First-principles data

* 2H-lead(II) iodide [P-3m1, No. 164]: r2SCAN+rVV10 shifted to the HSE06 gap onset of direct absorption at 1 per μm 3.24 eV, theoretical onset above band gap 0.30 eV, onset of direct absorption at 10 per μm 3.73 eV, direct absorption at 589 nm 0.00 per μm, efficiency of an ideal solar cell 0.5 μm thick by direct absorption 3.1 %
* Li3Fe2(PO4)3 [P21/c]: r2SCAN+U shifted to the HSE06 gap onset of direct absorption at 1 per μm 4.00 eV, theoretical onset above band gap 0.04 eV, onset of direct absorption at 10 per μm 4.24 eV, direct absorption at 589 nm 0.00 per μm, efficiency of an ideal solar cell 0.5 μm thick by direct absorption 0.0 %
* strontium yttrium niobate [C2/m, No. 12]: r2SCAN shifted to the HSE06 gap onset of direct absorption at 1 per μm 5.07 eV, theoretical onset above band gap 0.26 eV, onset of direct absorption at 10 per μm 5.24 eV, direct absorption at 589 nm 0.00 per μm, efficiency of an ideal solar cell 0.5 μm thick by direct absorption 0.0 %
* RbNa2NiO2 [I4/mmm, No. 139]: r2SCAN shifted to the HSE06 gap onset of direct absorption at 1 per μm 3.02 eV, theoretical onset above band gap 0.00 eV, onset of direct absorption at 10 per μm 3.11 eV, direct absorption at 589 nm 0.00 per μm, efficiency of an ideal solar cell 0.5 μm thick by direct absorption 2.2 %